Computed values

GFN1-xTB (tight binding) gives Ge13 Si1 (R3) a calculated gap between filled and empty levels of 0.000 eV.